DFT results

Crystal  Symmetry  System  Method  Result
CuNiGe2O6  P-1  -  DFT (r2SCAN)  maximum magnetic moment on an individual atom 1.59 μB; volume magnetization μ_0M 0.00 T; min(E_non-FM) − E_FM -60 meV per magnetic atom
NiZr5Sb3  P63/mcm, hexagonal  (21-30)-oriented surface, no spin  DFT (r2SCAN)  workfunction 4.01 eV